DFT results

When Zn4TeSe3 (space group R3m) is calculated with Boltzmann equation in r²SCAN, the Wigner coherence term as a fraction of the total lattice thermal conductivity at room temperature (r2SCAN, Boltzmann transport) is 1.49 %, the highest-to-lowest directional ratio of lattice thermal conductivity κl at room temperature obtained by solving the BTE with r2SCAN force constants is 1.26, the lattice thermal conductivity along the least conductive direction at room temperature (r2SCAN) is 9.80 W/(m·K), the mean relative phonon linewidth at room temperature (BTE, r2SCAN) is 0.96 % and the average lattice thermal conductivity at room temperature from the Boltzmann transport equation with r2SCAN is 11.50 W/(m·K).
When PtVO4 (space group I41md) is calculated with r²SCAN+U (remark: without scattering by spins), the a-axis lattice thermal conductivity κ_lat at room temperature (r2SCAN+U, phonon BTE) is 22.51 W/(m·K), the b-axis lattice thermal conductivity κl at room temperature from Boltzmann transport theory at the r²SCAN+U level is 22.51 W/(m·K), the lattice thermal conductivity along the c axis at room temperature (BTE, r2SCAN+U) is 34.46 W/(m·K), the phonon thermal conductivity κph in the direction where it is highest, from the Boltzmann equation with r2SCAN+U at room temperature is 34.46 W/(m·K) and the κl,avg (300 K, isotopically pure, BTE, r²SCAN+U) is 26.60 W/(m·K).
We ran Boltzmann equation in r²SCAN on HfMoN2 (space group P-6m2) (temperature: 300) (remark: without scattering by electrons; metallic, and in good metals electrons carry most of the heat; the lattice part leaves out scattering by electrons, so may be too high) and found that its r²SCAN-calculated mean κph at room temperature is 68.01 W/(m·K), its minimum principal component of κph(300 K) from the BTE at the r²SCAN level is 33.12 W/(m·K) and its highest-to-lowest directional ratio of lattice thermal conductivity κl at room temperature obtained by solving the BTE with r2SCAN force constants is 2.58.
We ran r2SCAN on Mg2Ru3O8 (space group C2/m) and found that its modulus of rigidity is 45 GPa and its Young's modulus (Y) is 123 GPa.
We ran PBEsol on TbCoGa5 (space group P4/mmm) and found that its volume is 16.6 Å3/atom.
We ran r2SCAN on Sn3Se4 (space group Pbam) and found that its crystal density is 5.17 g/cm3, its decomposition energy (negative if stable) is 24 meV per atom and its energy of cohesion is 3.26 eV atom⁻¹.
When Bi4Te3S3 (space group R3m) is calculated with r²SCAN+rVV10, the Λ at κ_cum/κL = 0.5 (r2SCAN phonon BTE, 300 K) is 41.6 nm, the mean κ_lat at room temperature with no phonon–isotope scattering (r2SCAN phonon BTE) is 1.61 W/(m·K) and the four-phonon scattering fraction for heat-carrying modes at room temperature from the Boltzmann transport equation with r2SCAN is 9.8 %.
We ran r2SCAN on Hf2Zr2C3 (space group C2/m) and found that its modulus of rigidity is 135 GPa and its Young's modulus (Y) is 325 GPa.
We ran HSE06 on Cu2CdSiTe2S2 (space group C2) and found that its calculated minimum direct energy gap is 1.66 eV, its crystal density is 5.18 g/cm3 and its decomposition energy (negative if stable) is 54 meV per atom.
We ran r2SCAN on LaMg2Ga4 (space group Immm) and found that its lowest principal value of ρe-ph at room temperature from r2SCAN with any correction for spin-orbit interaction is 24.19 μΩ-cm.
We ran r2SCAN on Mo2BeB (space group Amm2) and found that its modulus of rigidity is 201 GPa and its Young's modulus (Y) is 487 GPa.
We ran HSE06 on Cs3Na2I5 (space group Immm) and found that its calculated energy band gap is 4.74 eV.